iridium germanide IrGe<sub>4</sub> (P3<sub>1</sub>21), r²SCAN geometry by PBEsol + Boltzmann transport with a constant mean free path (remark: not checked against measurements) => transverse ordinary magnetoresistance Δρ/ρ<sub>0</sub> (three-axis mean, B × mean free path = 100 T·nm) 2.2 %, transverse ordinary magnetoresistance Δρ/ρ<sub>0</sub> (three-axis mean, B × mean free path = 1000 T·nm) 88 %, orbital magnetoresistance with field parallel to current (average of three axes, B times mean free path = 100 T nm) 1.3 %, orbital magnetoresistance with field parallel to current (average of three axes, B times mean free path = 1000 T nm) 38 %
La2Zn5Sn (Cmcm), r2SCAN structure, axes a < c < b by HSE06 + Boltzmann transport with a constant mean free path (remark: not checked against measurements) => transverse ordinary magnetoresistance Δρ/ρ<sub>0</sub> (three-axis mean, B × mean free path = 100 T·nm) 3.0 %, transverse ordinary magnetoresistance Δρ/ρ<sub>0</sub> (three-axis mean, B × mean free path = 1000 T·nm) 73 %, orbital magnetoresistance with field parallel to current (average of three axes, B times mean free path = 100 T nm) 1.6 %, orbital magnetoresistance with field parallel to current (average of three axes, B times mean free path = 1000 T nm) 30 %
Pt-In compound Pt<sub>3</sub>In<sub>7</sub> (Im-3m), r²SCAN geometry by HSE06 + Boltzmann transport with a constant mean free path (remark: not checked against measurements) => transverse ordinary magnetoresistance Δρ/ρ<sub>0</sub> (three-axis mean, B × mean free path = 100 T·nm) 4.3 %, transverse ordinary magnetoresistance Δρ/ρ<sub>0</sub> (three-axis mean, B × mean free path = 1000 T·nm) 70 %, orbital magnetoresistance with field parallel to current (average of three axes, B times mean free path = 100 T nm) 2.7 %, orbital magnetoresistance with field parallel to current (average of three axes, B times mean free path = 1000 T nm) 39 %
L12 LaSn3 (Pm-3m), r2SCAN structure by r2SCAN + Boltzmann transport with a constant mean free path (remark: not checked against measurements) => transverse ordinary magnetoresistance Δρ/ρ<sub>0</sub> (three-axis mean, B × mean free path = 100 T·nm) 2.3 %, transverse ordinary magnetoresistance Δρ/ρ<sub>0</sub> (three-axis mean, B × mean free path = 1000 T·nm) 51 %, orbital magnetoresistance with field parallel to current (average of three axes, B times mean free path = 100 T nm) 1.6 %, orbital magnetoresistance with field parallel to current (average of three axes, B times mean free path = 1000 T nm) 21 %
lanthanum nickel carbide LaNiC<sub>2</sub> (Amm2), r²SCAN geometry, a < b < c setting by r2SCAN+SOC + Boltzmann transport with a constant mean free path (remark: not checked against measurements) => transverse ordinary magnetoresistance Δρ/ρ<sub>0</sub> (three-axis mean, B × mean free path = 100 T·nm) 0.40 %, transverse ordinary magnetoresistance Δρ/ρ<sub>0</sub> (three-axis mean, B × mean free path = 1000 T·nm) 23 %, orbital magnetoresistance with field parallel to current (average of three axes, B times mean free path = 100 T nm) 0.26 %, orbital magnetoresistance with field parallel to current (average of three axes, B times mean free path = 1000 T nm) 14 %
Re<sub>2</sub>SbO<sub>6</sub> (C2/c), r2SCAN-relaxed structure, b < c < a by LAK + Boltzmann transport with a constant mean free path (remark: not checked against measurements) => transverse ordinary magnetoresistance Δρ/ρ<sub>0</sub> (three-axis mean, B × mean free path = 100 T·nm) 1.3 %, transverse ordinary magnetoresistance Δρ/ρ<sub>0</sub> (three-axis mean, B × mean free path = 1000 T·nm) 42 %, orbital magnetoresistance with field parallel to current (average of three axes, B times mean free path = 100 T nm) 0.57 %, orbital magnetoresistance with field parallel to current (average of three axes, B times mean free path = 1000 T nm) 12 %
lithium copper phosphide LiCu<sub>2</sub>P<sub>2</sub> (I4/mmm), r²SCAN geometry by HSE06 + Boltzmann transport with a constant mean free path (remark: not checked against measurements) => transverse ordinary magnetoresistance Δρ/ρ<sub>0</sub> (three-axis mean, B × mean free path = 100 T·nm) 0.24 %, transverse ordinary magnetoresistance Δρ/ρ<sub>0</sub> (three-axis mean, B × mean free path = 1000 T·nm) 9.5 %, orbital magnetoresistance with field parallel to current (average of three axes, B times mean free path = 100 T nm) 0.15 %, orbital magnetoresistance with field parallel to current (average of three axes, B times mean free path = 1000 T nm) 7.5 %
luberoite (Pt<sub>5</sub>Se<sub>4</sub>), at the r2SCAN equilibrium geometry, lattice constants ordered b < a < c by r2SCAN + Boltzmann transport with a constant mean free path (remark: not checked against measurements) => transverse ordinary magnetoresistance Δρ/ρ<sub>0</sub> (three-axis mean, B × mean free path = 100 T·nm) 4.2 %, transverse ordinary magnetoresistance Δρ/ρ<sub>0</sub> (three-axis mean, B × mean free path = 1000 T·nm) 93 %, orbital magnetoresistance with field parallel to current (average of three axes, B times mean free path = 100 T nm) 2.9 %, orbital magnetoresistance with field parallel to current (average of three axes, B times mean free path = 1000 T nm) 50 %
B20 CoSi (P213), r2SCAN structure by HSE06 + Boltzmann transport with a constant mean free path (remark: not checked against measurements; its Fermi surface is small, so slight doping could change this greatly) => transverse ordinary magnetoresistance Δρ/ρ<sub>0</sub> (three-axis mean, B × mean free path = 100 T·nm) 2.5 %, transverse ordinary magnetoresistance Δρ/ρ<sub>0</sub> (three-axis mean, B × mean free path = 1000 T·nm) 110 %, orbital magnetoresistance with field parallel to current (average of three axes, B times mean free path = 100 T nm) 0.39 %, orbital magnetoresistance with field parallel to current (average of three axes, B times mean free path = 1000 T nm) 5.2 %
Nb3Sb (Pm-3n), r2SCAN structure by HSE06 + Boltzmann transport with a constant mean free path (remark: not checked against measurements) => transverse ordinary magnetoresistance Δρ/ρ<sub>0</sub> (three-axis mean, B × mean free path = 100 T·nm) 6.1 %, transverse ordinary magnetoresistance Δρ/ρ<sub>0</sub> (three-axis mean, B × mean free path = 1000 T·nm) 110 %, orbital magnetoresistance with field parallel to current (average of three axes, B times mean free path = 100 T nm) 2.1 %, orbital magnetoresistance with field parallel to current (average of three axes, B times mean free path = 1000 T nm) 24 %